EI fragmentation InCl3(AsH3) + e⁻ → [AsH3]⁺ + InCl3 + 2e⁻ (gas phase) by B2GP-PLYP-D3(BJ)//ωB97X-D3(BJ) (remark: not checked against measurements) => thermochemical threshold energy at 0 K 10.34 eV
standard-density a-SiO2 network prepared by the bond-switch technique, reaction Si-O + HF → Si-F + H-O of one molecule with one Si-O bond, at a typical Si–O–Si linkage of 141°, breaking bond 1.61 Å, target Si bonded to 4 O, leaving O to 2 Si by PBE0-D3(BJ) on r²SCAN+rVV10 geometries (remark: the glass is a bond-switching model) => calculated gap of the cell at Γ (before the molecule comes) 8.31 eV, calculated gap of the cell at Γ (with the molecule beside it, before it reacts) 8.28 eV, calculated gap of the cell at Γ (in the product) 8.13 eV
wurtzite Al0.75Sc0.25N with Ca on 4.17% of the cation sites and O on 4.17% of the anion sites, stress-free, one quasi-random Al34Sc12Ca2N46O2 cell, single domain by r²SCAN+rVV10 (remark: not checked against measurements) => elastic constant C11 312 GPa, elastic constant C12 145 GPa, elastic constant C13 126 GPa, elastic constant C33 235 GPa, elastic constant C44 100 GPa
[Hf(C3H4O3)(OH)2(H2O)3] (solvent: water), pentagonal bipyramidal, singlet, ligand bound by 1 alcohol O and 1 carboxyl O; ligand, in any protonation state: L-lactate by B3LYP-D4/C-PCM with 12 explicit outer waters => mean bond length from Hf to the ligand's alcohol O 2.102 Å, mean bond length from Hf to the ligand's carboxyl O 2.205 Å, mean bond length from Hf to hydroxide 2.109 Å, mean bond length from Hf to water 2.241 Å, number of hydrogen bonds donated to the outer waters 8, number of hydrogen bonds accepted from the outer waters 8
NH2 + CH2 dissociation channel of the isolated CH2NH2 molecule, parent molecule: aminomethyl radical by CCSD(T)//ωB97X-D3(BJ) (remark: not checked against measurements) => bond dissociation energy at 0 K 4.28 eV
amorphous InGaZnO4, O atom (neighbours Ga at 1.91 Å (which has 5 O), In at 2.10 Å (5 O), In at 2.17 Å (6 O); 2.4 Å from the defect) at an O vacancy holding one H (charge +1; as H on metal; the missing O was bonded to 1 In and 3 Ga; nearest metals Ga at 2.0 Å, Ga at 2.3 Å, Ga at 2.4 Å, In at 2.5 Å and Ga at 3.7 Å) by LAK ΔSCF on r²SCAN geometries (remark: not checked against measurements; a learned potential made the glass; without the cell's charged background, about 0.2 eV higher per unit of positive charge) => core-level O 1s binding-energy shift (relative to its element's mean in the defect-free film) -0.25 eV
a shorted capacitor of wurtzite Al0.67Sc0.33N (0001) between RuO2-ended SrRuO3(001) electrodes, 8 cation planes thick, ordered alloy with zigzag chains of the rarer cation, cubic perovskite SrRuO3 strained to fit the film, single domain, at the interface that the polarization points away from by r²SCAN+rVV10 (remark: not checked against measurements; the electrode is strained by up to 6.2%; an electrode reconstructed; an interface reacted) => areal density of contacts from the film's Sc to the electrode's Sr 1.2 per nm², shortest length of contacts from the film's Sc to the electrode's Sr 3.74 Å, mean length of contacts from the film's Sc to the electrode's Sr 3.74 Å
Mo6 cluster on W(110), most stable 3D or vertical isomer by r²SCAN+rVV10 => shortest Mo-Mo distance within the cluster 2.32 Å, shortest distance to a surface W atom 2.47 Å, net Bader charge on the cluster 0.00 e, net Hirshfeld spin moment on the cluster 0.0 μB, adhesion energy against the free cluster frozen in this shape (positive if bound) 20.74 eV
dipolar dissociation (DD) channel e⁻ + TaO(NH2)3 → [NH2]⁻ + [TaO(NH2)2]⁺ + e⁻ (gas phase) by r²SCAN-D4//ωB97X-D3(BJ) (remark: not checked against measurements) => thermochemical threshold energy at 0 K 10.84 eV
PtGe (Pnma, no. 62), slip on (101) with slip vector [010], slip between adjacent atomic layers 1.60 Å apart, cell setting with b < a < c by PBEsol on r²SCAN geometries (remark: not checked against measurements) => unstable stacking fault energy (also relaxed sideways) 593 mJ/m²
monoclinic HfO2 (P2_1/c, no. 14), carbon interstitial (C(i)), spin state with total moment 0 μB for defect charge +2 and 1 μB for defect charge +1 by r2SCAN (remark: such barriers missed their lab check, and real ones can be far lower) => Marcus capture barrier (electron capture at charge +2) 0.04 eV
α-Al2O3, manganese replacing aluminum (Mn(Al)), defect density 1e20 cm-3, +1 charge state, 3 unpaired spins, electron-phonon scattering not included by HSE06 (partly with r²SCAN force constants) + T-matrix and Boltzmann transport (remark: the same calculation in r2SCAN missed its lab check on dopants that give free carriers; the defect's scattering is probably a little low; leaves out scattering by the defect's spin or reorientation) => lattice thermal conductivity at 300 K (perpendicular to c) 33.9 W/(m K), lattice thermal conductivity at 300 K (along c) 35.5 W/(m K)
AlN(0001), with NH2 on three in four of the top Al atoms and NH3 on the rest, reaction N-H* + Ru(EtCp)(NC4H4) → N-Ru(NC4H4)* + EtCpH (Ru(EtCp)(NC4H4) = (ethylcyclopentadienyl)(pyrrolyl)ruthenium), 1.00 nm² cell, gas at 10 Pa by transition-state theory on rev-vdW-DF2//r²SCAN+rVV10 (remark: this method missed its lab check on sticking probabilities; a higher saddle may lie on the way; a lower path may exist; crowded by its periodic images; the polar slab has an unscreened field; with estimated vibrations) => log10 of the rate constant of the reaction from the adsorbed state in s⁻¹ (250 °C) -10.4
reaction SiH3Cl* → SiH2Cl* + H* on Si-terminated ZrSi2(021) (axes c < a < b) by rev-vdW-DF2 (remark: not checked against measurements) => reaction energy (each species adsorbed separately) -1.22 eV
distorted cubic TaN(100) without adsorbates, C atom (in C4F6; bonded to F and 2 C; one of 2 alike) of reacted octafluorocyclobutane (split into C4F6 (on Ta) and 2 × F (on Ta)), 0.65 nm⁻² coverage by PBEsol ΔSCF on r²SCAN+rVV10 geometries (remark: its lab check passed, but had no case like this; the thin slab distorts; the surface is metastable, as it has a lower form; the slab is probably too thin, so it may be 0.4 eV off; other products may be lower) => core-level C 1s binding energy (from the Fermi level, calibrated to one measured line) 287.78 eV
shorted FeCAP made of (001)-oriented Pca21 Hf0.5Zr0.5O2 and Mo(110) electrodes, 8 cation planes thick, ordered alloy, bcc Mo strained to fit the film, abrupt single-domain model, polarization counted from cubic fluorite, polarized from bottom to top, with one O vacancy between cation planes 4 and 5 from the bottom, on a site that is threefold in the bulk, one per 79 Å², neutral cell, planes counted from the interface that the polarization points away from by r²SCAN+rVV10 (remark: not checked against measurements) => defect-induced band shift relative to the Fermi level in cation plane 7 0.00 eV, defect-induced band shift relative to the Fermi level in cation plane 8 0.00 eV
Co at a Σ = 13 (510)[001] symmetric tilt GB in face-centred cubic Cu, one solute per 0.98 nm² of boundary area by RPBE (remark: only its sign in r2SCAN was checked against measurements) => Rice-Wang change in the work of separation per solute atom (negative if embrittling) (solute at its most stable site on either fracture surface) -0.12 eV
clean Mo(110), C atom (bonded to H, N and C, and to 2 Mo of the surface) of intact adsorbed pyridine, 0.89 nm⁻² coverage by r²SCAN on r²SCAN+rVV10 geometries => Bader charge of C (ground state) 0.12 e, Bader charge of C (with the core hole, counting its charge) -0.86 e, adsorbate's gain of Bader electrons with the core hole (which overstates the charge transfer) 0.81
gas-phase reaction HF + cyclo[NHSiH2NHSiH2] → NH2SiH2NHSiH2F, second reactant: a molecular model of a silazane ring of two Si; surface modeled: silicon nitride by CCSD(T)//ωB97X-D3(BJ) (remark: not checked against measurements; a structure keeps a stray imaginary mode) => reaction enthalpy at 298 K -177.8 kJ/mol
ordered Hf0.5Zr0.5O2 (Pc, no. 7), hydrogen-carbon pair (H(i)–C(O)), polar orthorhombic phase, alternating Hf and Zr (001) planes, +1 charge state, 3-fold coordinated O site, C1 symmetry by RPBE at r²SCAN's lattice (remark: the structure may be metastable in r2SCAN) => bond length H-C (at the defect) 1.096 Å
fluorite-type NbH2 (Fm-3m) by PBEsol => lattice constant a 4.518 Å [observed: a = 4.56 Å (fluorite)]
hydroxyl-terminated β-Ga2O3(010), 5.8 terminal OH and 5.8 bridging OH per nm², reaction O-H* + (O)2GaMe* → (O)3Ga* + CH4 (later ligand exchange; following O-H* + GaMe3 → O-GaMe2* + CH4 and then O-H* + O-GaMe2* → (O)2GaMe* + CH4; the grafted Ga is bonded to two O and two OH of the surface), slab model with a 1.37 nm² lateral cell by ωB97M-V//r²SCAN+rVV10 (remark: not checked against measurements) => reaction energy (to the separated products) 0.66 eV, reaction energy (to the adsorbed products, before desorption) 0.41 eV, desorption energy of the gaseous product 0.25 eV
a shorted capacitor of polar (Pca21) Hf0.5Zr0.5O2 (001) between IrAl(110) electrodes, 8 cation planes thick, ordered alloy, CsCl-type IrAl strained to fit the film, abrupt single-domain model, polarization counted from cubic fluorite, polarized from bottom to top, with one O vacancy in the outermost layer at the top interface, one per 79 Å², neutral cell, planes counted from the interface that the polarization points away from by r²SCAN+rVV10 (remark: not checked against measurements) => density of states at the Fermi level in cation plane 7 0.0043 per eV per cation, density of states at the Fermi level in cation plane 8 0.061 per eV per cation
bare TiN(100), reaction RuCp2 → C10H9Ru* + H* (by C-H scission, with the H going to the surface's N; RuCp2 = bis(cyclopentadienyl)ruthenium) at a full inhibitor layer of pyridine (bound by pyridine → C5H4N* + ½ H2; 4.5 per nm²), 1.78 nm² cell, gas at 10 Pa by transition-state theory on optB88-vdW//r²SCAN+rVV10 (remark: not checked against measurements; from a constrained structure, not a true saddle; the final products' energy is unknown; with estimated vibrations) => log10 of the net rate per site in s⁻¹, ignoring competing reactions (150 °C) -39.9, log10 of the net rate per site in s⁻¹, ignoring competing reactions (250 °C) -32.2, log10 of the net rate per site in s⁻¹, ignoring competing reactions (350 °C) -27.0